Calculated properties

According to DFT-HSE06, MgSeO4 in I-4 has a calculated widest gap near the Fermi level of 6.335 eV and a calculated gap between filled and empty levels of 6.335 eV. At the DFT (LDA) level, ZrICl in C2/m, monoclinic shows a calculated widest gap near the Fermi level of 0.470 eV and a calculated gap between filled and empty levels of 0.470 eV. At the DFT-HSE06 level, zinc-site aluminum (site 2 of 2) in Cs2Zn3S4 in Ibam, orthorhombic (sublattice concentration 1/12) shows a calculated widest gap near the Fermi level of 3.804 eV and a calculated gap between filled and empty levels of 0.000 eV. According to GAM, a neutral indium-on-gallium antisite (site 1 of 3) in In3Ga3Se5Te in P3m1, trigonal (48-atom supercell) has a calculated widest gap near the Fermi level of 0.468 eV and a calculated gap between filled and empty levels of 0.468 eV.